Q: What does PET-MAD (a learned potential) give for N migration along O-Si⁴⁺-O in a-SiO2 under +8.0% strain (model A, around site 59, Si-O-Si angles 133° and 174°)?
A: The formation energy referenced to the atom in crystalline Si is 2.84 eV and the energy change ΔE of the diffusion jump is 1.60 eV.

Q: What does PET-MAD (a learned potential, unrelaxed) give for the indium impurity occupying silicon site 1 in plane 2, surrounded by 4 Si, at an amorphous Ti0.33Si0.67 contact on silicon (sample 2)?
A: The E_seg (bulk → site) is 0.33 eV.

Task: estimate the a tunnelling model on r2SCAN (VASP, relaxed) result for B for Si in plane 3 (site 3, with 4 Si as neighbours) at a contact of amorphous Zr0.50Si0.50 on Si, sample 1.
Answer: log10 of the specific contact resistivity in Ω·cm² -9.32

Task: estimate the CCSD(T) at the basis limit result for the insertion AlCl + H3Si–NH2 → H3Si–AlCl–NH2.
Answer: binding energy (BE) of the intermediate complex 32.84 kJ mol⁻¹, barrier to insertion 62.34 kJ mol⁻¹ and product energy relative to separated reactants -118.51 kJ mol⁻¹

Task: estimate the PET-MAD (a learned potential) result for O/Re(1 ML)/Mo(110) (ε = -2%).
Answer: O adsorption energy at 1/4 ML coverage -4.02 eV, O adsorption energy (θ = 1/4 → 1/2 ML) -4.06 eV, adsorption energy of oxygen on increasing the coverage from 1/2 to 1 ML -3.45 eV and perpendicular stretch frequency ν⊥ of O adatoms at 1/4 ML 499 cm⁻¹

Q: What does a tunnelling model on r2SCAN (VASP, relaxed) give for B_Si at the a-Ti0.50(Si,Ge)0.50/Si0.5Ge0.5 contact (sample 1, plane 4, site 1, neighbours: 2 Ge, 2 Si)?
A: The log10 of the specific contact resistivity in Ω·cm² is -9.39.

Task: estimate the r2SCAN (VASP, relaxed, arrangements: 3) result for the B jump along Si(0)-Si(2+)-O in model A of the SiO2/Si(001) interface (entry 55, with Si-Si bond length 2.37 Å and Si-O-Si bond angle 148°).
Answer: formation energy referenced to the atom in crystalline Si 2.78 eV and energy change ΔE of the diffusion jump -0.842 eV

Task: estimate the ωB97M-V (Psi4, def2-TZVPD) result for the insertion SnCl(SH) + H3Sn–OH → H3Sn–SnCl(SH)–OH.
Answer: binding energy (BE) of the intermediate complex 85.64 kJ mol⁻¹, barrier to insertion 15.44 kJ mol⁻¹ and product energy relative to separated reactants -47.94 kJ mol⁻¹